First-principles data

Q: What does DFT (PBE) give for InAlO3 (C2/m, #12) (remark: doubtful)?
A: The hole mass (harmonic mean over directions) is 0.894 m_e.

Task: estimate the DFT (r2SCAN) result for Ga3Al3AsP5 (Cm, #8).
Answer: hole mass (harmonic mean over directions) 0.279 m_e and energy of mixing from GaAlAs2 and GaAlP2 in the Cm structure 0.439 meV/atom

Task: estimate the DFT (LDA) result for MgZn4SSe4 (R3m, #160).
Answer: hole mass (harmonic mean over directions) 0.255 m_e

Task: estimate the DFT (LDA) result for Ga4TeSe3 (Cm, #8).
Answer: hole mass (harmonic mean over directions) 0.194 m_e

Q: What does DFT (LDA) give for Mg2Cd2HgSSe4 (Pm)?
A: The hole mass (harmonic mean over directions) is 0.161 m_e.

Task: estimate the DFT (PBEsol) result for SnSi2GeO8 (Pmmm, #47).
Answer: hole mass (harmonic mean over directions) 1.379 m_e and highest zone-centre vibration of the computed cell 913.0 cm⁻¹

Task: estimate the AM05 result for Ti4PdPt3Si4 (P-43m, #215).
Answer: hole mass (harmonic mean over directions) 0.778 m_e

Task: estimate the DFT (PBEsol) result for BaCaSn2O6 (Fm-3m, #225) (remark: doubtful).
Answer: hole mass (harmonic mean over directions) 0.984 m_e